Computed values

formula  space group  method  mean linear thermal expansion at 300 K in the full quasi-harmonic approximation by r2SCAN [10⁻⁶/K]  share of the other modes' expansion at 300 K that stiffening modes cancel, by r2SCAN [%]  mismatch with 17 × 10⁻⁶/K of the mean linear thermal expansion at 300 K by r2SCAN [10⁻⁶/K]
K2Sr2ThO5  C2/m  r²SCAN  14.7  0.0  3.5